optPBE-vdW gives a Cd-on-Mg substitution (CdMg) in Mg2LaPd (space group Cmcm) (sublattice concentration 1/12) a density of states within about 0.4 eV of the Fermi level of 0.598 states/eV per atom.
DFT (r2SCAN) gives an Al-on-Sn substitution (AlSn) (next to 11 Ag and 1 Sn) in Ag8Sn3 (space group C2/m) (sublattice concentration 1/9) a density of states within about 0.4 eV of the Fermi level of 0.288 states/eV per atom.
DFT (PBEsol) predicts that a neutral Pd vacancy defect (Va_{Pd}) (site 2 of 5) in VPd14Ga (space group P4/mmm) (cell size N_atoms = 32) has a density of states within about 0.4 eV of the Fermi level of 1.177 states/eV per atom, a spin polarisation near the Fermi level of 8.27 % and a largest spin moment on one atom of 0.792 μB.
DFT (PBEsol) gives Sc4Pt3Ag (space group R-3m) a density of states within about 0.4 eV of the Fermi level of 0.703 states/eV per atom.
DFT (PBEsol) predicts that RuIr2Co (space group I-4m2) has a density of states within about 0.4 eV of the Fermi level of 1.238 states/eV per atom.
DFT (r2SCAN) gives V4MoPt5 (space group P4/mmm) a density of states within about 0.4 eV of the Fermi level of 0.743 states/eV per atom.
DFT (r2SCAN) gives a neutral Ni antisite on the Al site (NiAl) in Y3PdNiCuAl3 (space group P3) (cell size N_atoms = 27) a density of states within about 0.4 eV of the Fermi level of 0.669 states/eV per atom.
hybrid DFT (HSE06) predicts that Y3AlO (space group R-3m) has a density of states within about 0.4 eV of the Fermi level of 0.519 states/eV per atom.
AM05 gives LaY2ScP4 (space group P2/m) a density of states within about 0.4 eV of the Fermi level of 0.137 states/eV per atom.
MS0 gives a neutral Ti vacancy defect (VTi) in Ti2RuB2 (space group P4/mbm) (cell size N_atoms = 30) a density of states within about 0.4 eV of the Fermi level of 0.301 states/eV per atom.
DFT (PBEsol) gives Y4CNO2 (space group I4/mmm) a density of states within about 0.4 eV of the Fermi level of 0.204 states/eV per atom.
HSE12s predicts that neutral interstitial Sc (Sc_{i}) in ScPdSi (space group P31m) (cell size N_atoms = 27) has a density of states within about 0.4 eV of the Fermi level of 0.317 states/eV per atom.
r²SCAN+SOC gives HfTi2V2N5 (space group I4/mmm) a density of states within about 0.4 eV of the Fermi level of 0.566 states/eV per atom.
hybrid DFT (HSE06) predicts that ScHfPt (space group Pnma) has a density of states within about 0.4 eV of the Fermi level of 0.432 states/eV per atom.
r²SCAN+rVV10 gives YMnSi (space group Pnma) a density of states within about 0.4 eV of the Fermi level of 0.630 states/eV per atom and a largest spin moment on one atom of 3.775 μB.
v2-sregTM gives a neutral Ni vacancy defect (VNi) in AgCuNiSn (space group R-3m) (cell size N_atoms = 32) a density of states within about 0.4 eV of the Fermi level of 0.408 states/eV per atom.
DFT (r2SCAN) predicts that Hf3ZrC2N2 (space group P4mm) (remark: doubtful) has a density of states within about 0.4 eV of the Fermi level of 0.178 states/eV per atom.
TASK predicts that neutral interstitial Au (Au_{i}) in YAu2Ga2 (space group I4/mmm) (cell size N_atoms = 25) has a density of states within about 0.4 eV of the Fermi level of 0.335 states/eV per atom.
r²SCAN+SOC predicts that a Ti-on-Hf substitution (TiHf) (site 1 of 5) in Hf12In3Ga (space group P4/mmm) (sublattice concentration 1/24) has a density of states within about 0.4 eV of the Fermi level of 0.820 states/eV per atom.
AM05 gives Ti3Rh3Pt3CuPd2 (space group P-1) a density of states within about 0.4 eV of the Fermi level of 0.544 states/eV per atom.
TM predicts that SrMgAg2Zn (space group C2) has a density of states within about 0.4 eV of the Fermi level of 0.501 states/eV per atom.
vdW-DF-cx predicts that a Bi-on-Sb substitution (BiSb) in Au7AgIn2Sb2 (space group C2/m) (sublattice concentration 1/4) has a density of states within about 0.4 eV of the Fermi level of 0.412 states/eV per atom.
BLYP predicts that a neutral Pd vacancy defect (VPd) in SrPd2Au4 (space group I4/mmm) (cell size N_atoms = 28) has a density of states within about 0.4 eV of the Fermi level of 0.312 states/eV per atom.
DFT (PBEsol) gives a Sn-on-Si substitution (SnSi) (5-fold site) in SrPdSi3 (space group I4mm) (sublattice concentration 1/27) a density of states within about 0.4 eV of the Fermi level of 0.329 states/eV per atom.
DFT (PBEsol) gives Pt substituting for Au in SrAu2Ga (space group P63/mmc) (1 in 16) a density of states within about 0.4 eV of the Fermi level of 0.452 states/eV per atom.
r²SCAN+D3(BJ) predicts that a neutral Se antisite on the S site (SeS) (site 3 of 3) in Sn4S3SeTe4 (space group P3m1) (cell size N_atoms = 36) has a density of states within about 0.4 eV of the Fermi level of 0.248 states/eV per atom.
DFT (LDA) predicts that a Zn-on-In substitution (ZnIn) in HgInCl (space group I4/mmm) (sublattice concentration 1/10) has a density of states within about 0.4 eV of the Fermi level of 0.111 states/eV per atom.
revTPSS predicts that a Si-on-Pb substitution (SiPb) (2-fold site) in AuPb3 (space group I-42m) (dopant: Si, 8.33%) has a density of states within about 0.4 eV of the Fermi level of 0.462 states/eV per atom.
DFT (r2SCAN) predicts that an In-on-Ir substitution (InIr) in D019 WIr3 (space group P63/mmc) (sublattice concentration 1/18) has a density of states within about 0.4 eV of the Fermi level of 0.579 states/eV per atom.
DFT (PBEsol) gives TiPdCuIn (space group F-43m) a density of states within about 0.4 eV of the Fermi level of 0.516 states/eV per atom.
DFT (r2SCAN) predicts that La4O (space group R-3m) has a density of states within about 0.4 eV of the Fermi level of 1.069 states/eV per atom.
DFT (LDA) gives a Ge-on-Al substitution (GeAl) (site 3 of 3) in CuAl5 (space group P-3m1) (sublattice concentration 1/20) a density of states within about 0.4 eV of the Fermi level of 0.388 states/eV per atom.